{"formula": "orthorhombic SiAsS", "sg": "Pnna", "xc": "optB86b-vdW", "calculated density [g/cm3]": 3.26, "decomposition energy (negative if stable) [meV per atom]": -5}
{"formula": "rhombohedral Nb7FeLi24O32", "sg": "R3m", "xc": "HSEsol", "calculated density [g/cm3]": 4.04, "decomposition energy (negative if stable) [meV per atom]": 7}
{"formula": "trigonal Sn7Zr10", "sg": "P-31m", "xc": "r²SCAN+rVV10", "calculated density [g/cm3]": 7.58, "decomposition energy (negative if stable) [meV per atom]": 6, "E_coh [eV per atom]": 5.62, "density of states at the Fermi energy [per eV per atom]": 0.55}
{"formula": "monoclinic Pt11MnGe24", "sg": "P2/m", "xc": "PBEsol", "calculated density [g/cm3]": 10.51, "decomposition energy (negative if stable) [meV per atom]": 19, "density of states at the Fermi energy [per eV per atom]": 0.39}
{"formula": "inverse trirutile WCr2O6", "xc": "r²SCAN+U", "calculated density [g/cm3]": 6.81, "decomposition energy (negative if stable) [meV per atom]": -19, "experimental value": "density 6680 kg/m³"}
{"formula": "tetragonal BiSr2", "sg": "I4/mmm", "xc": "r2SCAN", "calculated density [g/cm3]": 5.38, "decomposition energy (negative if stable) [meV per atom]": 24, "E_coh [eV per atom]": 2.90, "density of states at the Fermi energy [per eV per atom]": 0.30, "experimental value": "density 5.75 g/cm³ (La2Sb type, X-ray diffraction)"}
{"formula": "hexagonal InMgLi", "sg": "P6_3/mmc", "xc": "r2SCAN", "calculated density [g/cm3]": 3.99, "decomposition energy (negative if stable) [meV per atom]": 19, "E_coh [eV per atom]": 2.15, "density of states at the Fermi energy [per eV per atom]": 0.31}
{"formula": "tetragonal InNi2Pu2", "sg": "P4/mbm", "xc": "r2SCAN", "calculated density [g/cm3]": 12.06, "decomposition energy (negative if stable) [meV per atom]": 14, "E_coh [eV per atom]": 3.98, "density of states at the Fermi energy [per eV per atom]": 0.90}